Computed values

Calculations on Ba12Lu22AgScO48 in P1, #1 with HSE06 yield a theoretical bandgap of 1.72 eV.

With G0W0 with spin-orbit coupling, we obtain for CdSeS in P213, #198 a theoretical bandgap of 1.97 eV.